First-principles data

rutile TiO2 codoped with 2 In_Ti and 2 F_O per 8 f.u., lowest arrangement found, stress-free, space group Amm2, the ideal rutile cell's axes a ≤ b, single domain at 0 K and fixed strain | DFT-PBEsol (remark: the same calculation in r2SCAN+rVV10 missed its lab check; undoped rutile TiO2 comes out much too soft) | lowest principal value of the static dielectric constant κ 20.0 | principal static dielectric constant ε_2 (ε_1 ≤ ε_2 ≤ ε_3) 40.8 | maximum static dielectric eigenvalue ε_max 106
MgO/CaO superlattice (rock salt, (110) orientation), 3 and 1 cation planes in turn, stress-free, space group Pmmm, pseudocubic axes a ≤ b, single domain at 0 K and fixed strain | r2SCAN+rVV10 with PBEsol's Born charges and ε∞ (remark: not checked against measurements; r2SCAN+rVV10 misses the rise in permittivity seen in real (Be,Mg)O films) | lowest principal value of the static dielectric constant κ 12.7 | principal static dielectric constant ε_2 (ε_1 ≤ ε_2 ≤ ε_3) 17.1 | maximum static dielectric eigenvalue ε_max 18.0
TiO2:La,Ta (rutile, 1 La_Ti + 1 Ta_Ti in 8 f.u.), lowest arrangement found, stress-free, space group P1, the ideal rutile cell's axes a ≤ b, single domain at 0 K and fixed strain | DFT-PBEsol (remark: the same calculation in r2SCAN+rVV10 missed its lab check; the rutile cell is partly reconstructed; the cell is polar, so this may be a frozen ferroelectric's response; undoped rutile TiO2 comes out much too soft) | lowest principal value of the static dielectric constant κ 14.1 | principal static dielectric constant ε_2 (ε_1 ≤ ε_2 ≤ ε_3) 41.3 | maximum static dielectric eigenvalue ε_max 44.3
Ti-site co-substituted SrTiO3 perovskite (1 Zn + 2 Ta, 8-f.u. cell), lowest arrangement found, stress-free, space group P1, pseudocubic axes a ≤ b ≤ c, single domain at 0 K and fixed strain | DFT (LDA) (remark: the same calculation in r2SCAN+rVV10 missed its lab check; a very soft mode makes the permittivity uncertain along one axis; the cell is polar, so this may be a frozen ferroelectric's response; its symmetry isn't settled; omits the quantum motion that keeps real SrTiO3 non-polar) | lowest principal value of the static dielectric constant κ 82.0 | principal static dielectric constant ε_2 (ε_1 ≤ ε_2 ≤ ε_3) 137 | maximum static dielectric eigenvalue ε_max 144
rutile cell of 8 TiO2 formula units with 2 Ti replaced with Sr and 2 O atoms removed, lowest arrangement found, stress-free, space group P1, the ideal rutile cell's axes a ≤ b, single domain at 0 K and fixed strain | DFT (LDA) (remark: the same calculation in r2SCAN+rVV10 missed its lab check; the rutile cell is probably only metastable; the rutile cell is partly reconstructed; functionals give different forms of the rutile cell; undoped rutile TiO2 comes out much too soft) | lowest principal value of the static dielectric constant κ 11.7 | principal static dielectric constant ε_2 (ε_1 ≤ ε_2 ≤ ε_3) 23.8 | maximum static dielectric eigenvalue ε_max 27.4
Ba-alloyed SrZrO3 perovskite with 6 Ba on the Sr sublattice per 8 formula units, one quasi-random cell, stress-free, space group P21/m, pseudocubic axes a ≤ b ≤ c, single domain at 0 K and fixed strain | r2SCAN+rVV10 with PBEsol's Born charges and ε∞ (remark: this method missed its lab check; its symmetry isn't settled) | lowest principal value of the static dielectric constant κ 40.7 | principal static dielectric constant ε_2 (ε_1 ≤ ε_2 ≤ ε_3) 49.0 | maximum static dielectric eigenvalue ε_max 49.1
anatase TiO2 with 1 Mg for Ti and 2 Sb for Ti in 8 formula units, lowest arrangement found, stress-free, space group P2, the ideal anatase cell's axes a ≤ b, single domain at 0 K and fixed strain | DFT-PBEsol (remark: the same calculation in r2SCAN+rVV10 missed its lab check) | lowest principal value of the static dielectric constant κ 17.0 | principal static dielectric constant ε_2 (ε_1 ≤ ε_2 ≤ ε_3) 28.1 | maximum static dielectric eigenvalue ε_max 37.1
TiO2:Ga,Sb (rutile, 1 Ga_Ti + 1 Sb_Ti in 8 f.u.), lowest arrangement found, stress-free, space group Imm2, the ideal rutile cell's axes a ≤ b, single domain at 0 K and fixed strain | r2SCAN+rVV10 with PBEsol's Born charges and ε∞ (remark: this method missed its lab check; the cell is polar, so this may be a frozen ferroelectric's response; undoped rutile TiO2 comes out much too soft) | lowest principal value of the static dielectric constant κ 125 | principal static dielectric constant ε_2 (ε_1 ≤ ε_2 ≤ ε_3) 131 | maximum static dielectric eigenvalue ε_max 172
hafnium-alloyed rutile TiO2 containing 1 Hf in place of Ti per 8 formula units, (110) film at 0% biaxial strain, space group C2/m, the ideal rutile cell's axes a ≤ b, single domain at 0 K and fixed strain | DFT (LDA) (remark: the same calculation in r2SCAN+rVV10 missed its lab check; for one orientation of the dopants; undoped rutile TiO2 comes out much too soft) | lowest principal value of the static dielectric constant κ 139 | principal static dielectric constant ε_2 (ε_1 ≤ ε_2 ≤ ε_3) 166 | maximum static dielectric eigenvalue ε_max 253
NaTaO3 with the perovskite structure, (001) film at +3% biaxial strain, space group Cc, pseudocubic axes a ≤ b, single domain at 0 K and fixed strain | r2SCAN+rVV10 with PBEsol's Born charges and ε∞ (remark: this method missed its lab check; the cell is polar, so this may be a frozen ferroelectric's response; the soft mode is very sensitive to the pseudopotentials) | lowest principal value of the static dielectric constant κ 45.7 | principal static dielectric constant ε_2 (ε_1 ≤ ε_2 ≤ ε_3) 50.0 | maximum static dielectric eigenvalue ε_max 88.2
anatase TiO2:In,Ta (2 In and 2 Ta at Ti sites, 8-formula-unit cell), lowest arrangement found, stress-free, space group P-1, the ideal anatase cell's axes a ≤ b, single domain at 0 K and fixed strain | r2SCAN+rVV10 with PBEsol's Born charges and ε∞ (remark: this method missed its lab check) | lowest principal value of the static dielectric constant κ 14.7 | principal static dielectric constant ε_2 (ε_1 ≤ ε_2 ≤ ε_3) 40.7 | maximum static dielectric eigenvalue ε_max 45.6
Sr3Ti2O7:K,Ta (RP structure, 1 K_Sr and 1 Ta_Ti per 2 f.u.), lowest arrangement found, stress-free, space group C2, the ideal Ruddlesden-Popper cell's axes a ≤ b, single domain at 0 K and fixed strain | DFT (LDA) (remark: the same calculation in r2SCAN+rVV10 missed its lab check; the cell is polar, so this may be a frozen ferroelectric's response; its symmetry isn't settled) | lowest principal value of the static dielectric constant κ 20.8 | principal static dielectric constant ε_2 (ε_1 ≤ ε_2 ≤ ε_3) 114 | maximum static dielectric eigenvalue ε_max 128